DFT results

| Formula | Symmetry | Functional | Difference between the direct and fundamental band gaps (HSE06+SOC) [eV] | Decrease in the HSE06 bandgap on including SOC [eV] |
|---|---|---|---|---|
| RbBa4Sb3O | I4/mcm | HSE06 with spin-orbit coupling | 0.11 | 0.03 |
| Cu2CdGeTe4 | I-42m | HSE06 with spin-orbit coupling | 0.04 | 0.23 |
| CaPb3Te4 | R-3m | HSE06 with spin-orbit coupling | 0.00 | 0.94 |
| SrCd2Sb2 | P-3m1 | HSE06 with spin-orbit coupling | 0.05 | 0.25 |
| BiSbTe3 | P2/m | HSE06 with spin-orbit coupling | 0.04 | 0.49 |
| Sc2TeS2 | Immm | HSE06 with spin-orbit coupling | 0.61 | 0.09 |
| aluminium monoxycarbide | R-3m | HSE06 with spin-orbit coupling | 0.00 | 0.01 |
| Sr2MgBi2 | Cmc21 | HSE06 with spin-orbit coupling | 0.00 | 0.54 |
| MgBeSn2As4 | I-42m | HSE06 with spin-orbit coupling | 0.06 | 0.12 |